HSE06-D3(BJ)//r2SCAN+rVV10 with a CCSD(T) cluster correction predicts that the etch step (*Ge)2(*GeI)GeI + HF(g) → (*Ge)2(*GeI)GeF + HI(g) (HF replacing I) on Ge(100)-(2×1) slab fully I-capped at the dimers, one I per dimer atom (1.28 nm² cell) (remark: not checked against measurements) has an adsorption energy before reaction (negative if bound) of -0.16 eV, a reaction energy (from the separated reactants to the separated products) of 0.74 eV, a reaction energy (from the separated reactants to the adsorbed products, before desorption) of 0.35 eV and a desorption energy of the gaseous product of 0.39 eV.
RPBE//r2SCAN+rVV10 gives the reaction O-H* + Sn(hmds)2 → O-Sn(hmds)* + SiMe3(NHSiMe3) (first ligand exchange; hmds = bis(trimethylsilyl)amido) on hydroxylated rutile-SnO2(110) carrying 4.7 terminal OH nm⁻² and 4.7 bridging OH nm⁻² (1.29 nm² cell) (remark: not checked against measurements; sensitive to the slab's thickness) an adsorption energy before reaction (negative if bound) of 1.51 eV and a reaction energy (from the separated reactants to the separated products, at the best site found) of -0.68 eV.
HSE06-D3(BJ)//r2SCAN+rVV10 with a ωB97M-V cluster correction gives the etch step (*Si)GeH2Cl + H2O(g) → *SiH + GeH2Cl(OH)(g) (H2O breaking the last Ge-Si back bond) on (111)-oriented silicon in which every top surface atom carries one H atom (1.15 nm² cell) (remark: not checked against measurements) an adsorption energy before reaction (negative if bound) of -0.22 eV, a reaction energy (from the separated reactants to the separated products) of 0.33 eV, a reaction energy (from the separated reactants to the adsorbed products, before desorption) of 0.08 eV and a desorption energy of the gaseous product of 0.25 eV.
rev-vdW-DF2//r2SCAN+rVV10 gives the reaction Si2Cl6 → SiCl3* + SiCl3* (dissociative adsorption; SiCl3 = trichlorosilyl) on bare RuO2(110) surface (1.18 nm² cell) (remark: not checked against measurements; its electronic state is in doubt; r2SCAN+rVV10's magnetism here may be an artefact) an adsorption energy before reaction (negative if bound) of -1.13 eV, a reaction energy (from the separated reactants to the product) of -2.85 eV and a reaction energy (from the separated reactants to the product, at the best site found) of -5.34 eV.
rev-vdW-DF2//r2SCAN+rVV10 gives the reaction O-Zr(NMe2)3* + H2O → O-Zr(NMe2)2(OH)* + HNMe2 (co-reactant's ligand exchange; following O-H* + Zr(NMe2)4 → O-Zr(NMe2)3* + HNMe2; the grafted Zr is bonded to two O and one OH of the surface) on hydroxylated m-ZrO2(001) with 7.5 bridging OH per nm² (1.07 nm² cell) (remark: not checked against measurements) an adsorption energy before reaction (negative if bound) of -0.82 eV, a reaction energy (from the separated reactants to the separated products) of -0.38 eV, a reaction energy (from the separated reactants to the separated products, at the best site found) of -0.95 eV, a reaction energy (from the separated reactants to the adsorbed products, before desorption) of -1.25 eV and a desorption energy of the gaseous product of 0.87 eV.
RPBE//r2SCAN+rVV10 gives the reaction O-MoF5* + H2O → O-MoF4(OH)* + HF (co-reactant's ligand exchange; following O-H* + MoF6 → O-MoF5* + HF; the grafted Mo is bonded to one O and one OH of the surface) on amorphous InGaZnO4 with a surface OH concentration of 6.9 per nm² (1.16 nm² cell) (remark: not checked against measurements; one patch of a glass that a learned potential made) an adsorption energy before reaction (negative if bound) of -0.16 eV, a reaction energy (from the separated reactants to the separated products) of -0.16 eV, a reaction energy (from the separated reactants to the separated products, at the best site found) of 0.01 eV, a reaction energy (from the separated reactants to the adsorbed products, before desorption) of -0.69 eV and a desorption energy of the gaseous product of 0.54 eV.
ωB97M-V//r2SCAN+rVV10 gives the ligand transfer F* + HCl → Cl* + HF, which hands Cl to the added Ga atom (originally bonded to 6 F) on GaF3(01-12) with a single extra GaF3 formula unit (2.01 nm² cell) (remark: not checked against measurements) an adsorption energy before reaction (negative if bound) of -0.26 eV and a reaction energy (from the separated reactants to the separated products, in the surface's lowest form found) of -0.36 eV.
r2SCAN+rVV10 predicts that the ligand transfer F* + AlCl(CH3)2 → CH3* + AlFCl(CH3), which hands CH3 to a top Al atom (originally bonded to 3 O and 3 F; already with 2 CH3 in place of as many F) on fluorinated α-Al2O3(0001), with 15.3 F per nm² (1.37 nm² cell) (remark: not checked against measurements) has an adsorption energy before reaction (negative if bound) of -0.46 eV.
RPBE//r2SCAN+rVV10 gives the ligand transfer F* + BCl3 → Cl* + BFCl2, which hands Cl to a top Hf atom (originally bonded to 6 F; already with 2 Cl in place of as many F) on HfF4(100) (1.52 nm² cell) (remark: not checked against measurements) an adsorption energy before reaction (negative if bound) of 0.25 eV.
HSE06-D3(BJ)//r2SCAN+rVV10 predicts that the reaction O-GaMe2* + MeNH2 → O-GaMe(NHMe)* + CH4 (co-reactant's ligand exchange; following O-H* + GaMe3 → O-GaMe2* + CH4; the grafted Ga is bonded to one O and one OH of the surface) on (101)-oriented alpha-cristobalite SiO2 with a silanol number of 4.9 OH/nm2 (all single silanols) (1.63 nm² cell) (remark: not checked against measurements; includes a rearrangement of the surface) has an adsorption energy before reaction (negative if bound) of -1.22 eV.
rev-vdW-DF2//r2SCAN+rVV10 predicts that the reaction O-TiCl3* + H2O → O-TiCl2(OH)* + HCl (co-reactant's ligand exchange; following O-H* + TiCl4 → O-TiCl3* + HCl; the grafted Ti is bonded to one O and one OH of the surface) on amorphous HfO2 with 6.7 OH per nm² (1.19 nm² cell) (remark: not checked against measurements; one patch of a glass that a learned potential made) has an adsorption energy before reaction (negative if bound) of -0.57 eV, a reaction energy (from the separated reactants to the separated products) of -0.02 eV, a reaction energy (from the separated reactants to the adsorbed products, before desorption) of -0.51 eV and a desorption energy of the gaseous product of 0.49 eV.
RPBE//r2SCAN+rVV10 gives the ligand transfer F* + SiHCl(CH3)2 → Cl* + SiHF(CH3)2, which hands Cl to a top Sc atom (originally bonded to 5 F) on ScF3(100), fivefold site (1.62 nm² cell) (remark: not checked against measurements) an adsorption energy before reaction (negative if bound) of 0.01 eV, a reaction energy (from the separated reactants to the separated products) of -0.01 eV, a reaction energy (from the separated reactants to the adsorbed products, before desorption) of 0.11 eV and a desorption energy of the gaseous product of -0.12 eV.
RPBE//r2SCAN+rVV10 gives the reaction N-H* + Cu(acac)2 → N-Cu(acac)* + Hacac (first ligand exchange) on β-Si3N4(0001) with 6.0 NH2 and 6.0 NH per nm² (1.50 nm² cell) (remark: not checked against measurements) an adsorption energy before reaction (negative if bound) of 0.50 eV, a reaction energy (from the separated reactants to the separated products) of 1.22 eV, a reaction energy (from the separated reactants to the separated products, at the best site found) of 0.91 eV, a reaction energy (from the separated reactants to the adsorbed products, before desorption) of 1.55 eV and a desorption energy of the gaseous product of -0.33 eV.
RPBE//r2SCAN+rVV10 gives the reaction H(g) + SiH2Cl* → SiH2* + HCl(g) (abstraction by a radical) at a surface C atom on otherwise H-covered diamond(001)-2×1 (a neighbouring C bears H, 1.01 nm² cell) (remark: not checked against measurements) an adsorption energy before reaction (negative if bound) of 0.09 eV, a reaction energy (from the separated reactants to the separated products) of -0.05 eV, a reaction energy (from the separated reactants to the adsorbed products, before desorption) of 0.01 eV and a desorption energy of the gaseous product of -0.06 eV.
HSE06-D3(BJ)//r2SCAN+rVV10 predicts that the reaction CH3(g) + H* → CH4(g) (abstraction by a radical) at a surface N adatom on H-covered AlN(0001) with a 2×2 N-adatom reconstruction (1.00 nm² cell) (remark: not checked against measurements; an electron probably moves on adsorption; the surface has already gained unpaired spins) has an adsorption energy before reaction (negative if bound) of -0.75 eV.
rev-vdW-DF2//r2SCAN+rVV10 gives the reaction Ga(CH3)3(g) → Ga(CH3)2* + CH3* (dissociative adsorption; Ga(CH3)2 goes to the As atom and CH3 to the In atom) at two bonded surface atoms (bare In and bare As) on clean GaAs (110) facet (1.35 nm² cell) (remark: not checked against measurements; the adsorbed state is at another site) an adsorption energy before reaction (negative if bound) of -0.74 eV.
RPBE//r2SCAN+rVV10 gives the reaction Zn(C2H5)2(g) → ZnC2H5* + C2H5* (dissociative adsorption; ZnC2H5 goes to the Sb atom and C2H5 to the Ga atom) at two bonded surface atoms (bare Ga and bare Sb) on clean GaSb (110) facet (1.58 nm² cell) (remark: not checked against measurements) an adsorption energy before reaction (negative if bound) of 0.32 eV and a reaction energy (from the separated reactants to the product) of -0.21 eV.
RPBE//r2SCAN+rVV10 gives the reaction In(CH3)3(g) + NH2* → NH(In(CH3)2)* + CH4(g) (exchange with a surface group; the two bonds swap partners) at a surface In atom on otherwise H-covered InN(0001) (H on three top atoms in four, a neighbouring In bears H, 1.30 nm² cell) (remark: not checked against measurements; the surface rearranged as it relaxed) an adsorption energy before reaction (negative if bound) of 0.20 eV.
HSE06-D3(BJ)//r2SCAN+rVV10 gives the reaction SiH3Cl(g) → SiH3* + Cl* (dissociative adsorption) at two neighbouring atoms of a step's edge (bare C and bare C) on otherwise H-covered 4H-SiC(0001) with bilayer steps (2.62 nm² cell) (remark: not checked against measurements) an adsorption energy before reaction (negative if bound) of -0.38 eV and a reaction energy (from the separated reactants to the product) of -2.29 eV.
r2SCAN+rVV10 predicts that the reaction NH3(g) + CH3* → NH2* + CH4(g) (exchange with a surface group; the molecule's H atom bonds to the surface group's C atom, and the rest of the molecule stays on the surface) at a surface Sc atom next to N on otherwise clean GaN(10-10) (a neighbouring N bears H, 1.32 nm² cell) (remark: not checked against measurements) has an adsorption energy before reaction (negative if bound) of -1.75 eV, a reaction energy (from the separated reactants to the separated products) of -2.01 eV, a reaction energy (from the separated reactants to the adsorbed products, before desorption) of -2.38 eV and a desorption energy of the gaseous product of 0.37 eV.
ωB97M-V//r2SCAN+rVV10 predicts that the reaction BH3(g) + H* → BH2* + H2(g) (exchange with a surface group; the two bonds swap partners) at a surface Sn atom next to Ge on (2×1) phase of H-covered Ge(001) (2.56 nm² cell) (remark: not checked against measurements) has an adsorption energy before reaction (negative if bound) of -0.77 eV, a reaction energy (from the separated reactants to the separated products) of 0.12 eV, a reaction energy (from the separated reactants to the adsorbed products, before desorption) of 0.11 eV and a desorption energy of the gaseous product of 0.01 eV.
RPBE//r2SCAN+rVV10 predicts that the reaction AsH2C(CH3)3(g) → AsHC(CH3)3* + H* (dissociative adsorption; AsHC(CH3)3 goes to the In atom and H to the As atom) at a threefold atom at the trench's edge and the dimer atom that it bears (bare In and bare As) on clean InAs(001)-(2×4)β2 (2.96 nm² cell) (remark: not checked against measurements) has an adsorption energy before reaction (negative if bound) of -0.02 eV and a reaction energy (from the separated reactants to the product) of 0.13 eV.
ωB97M-V//r2SCAN+rVV10 gives the reaction PH3(g) → PH2* + H* (dissociative adsorption; PH2 goes to the Al atom and H to the As atom) at two bonded surface atoms (bare Al and bare As) on clean GaAs (110) facet (1.35 nm² cell) (remark: not checked against measurements) an adsorption energy before reaction (negative if bound) of -0.95 eV and a reaction energy (from the separated reactants to the product) of -0.73 eV.
HSE06-D3(BJ)//r2SCAN+rVV10 predicts that the etch step CHF3(g) → CHF2 (on 1 S) + F (on 1 Zn) (CHF3 breaking its C-F bond) on bare ZnS(110) (zinc-blende phase) (1.22 nm² cell) (remark: not checked against measurements) has an adsorption energy before reaction (negative if bound) of -0.29 eV and a reaction energy (from the separated reactants to the product) of 0.49 eV.